Simulation summary

Q: What does r²SCAN give for CrAl₃ (213) in I4/mmm, #139?
A: The γ_surf is 1.6 J m-2.

Q: What does r2SCAN, harmonic give for TiV₂C₂ in R3̄m, #166 (element: V)?
A: The lowest zone-center optical phonon frequency from r2SCAN (imaginary modes shown as negative) is 158 cm⁻¹, the highest Γ-point phonon frequency without LO-TO splitting (r2SCAN) is 673 cm⁻¹, the minimum r2SCAN phonon frequency at cell-doubling zone-boundary points (negative if imaginary) is 78 cm⁻¹, the frequency of the leading phonon instability in r²SCAN (negative, 0 if no mode is unstable) is 0 cm⁻¹, the r²SCAN maximum phonon frequency ω_max is 727 cm⁻¹ and the phonon DOS centroid (r2SCAN) is 428 cm⁻¹.